Ag substituting for Co at the Σ11 (113)[1-10] symmetric tilt grain boundary in fluorite CoSi2 (substituting on the most compressed Co site, one solute atom per 0.94 nm²) was studied in DFT-r2SCAN (remark: not checked against measurements), where its solute segregation energy, referenced to a substitutional site in bulk CoSi2 (negative values favour segregation) equals 0.89 eV.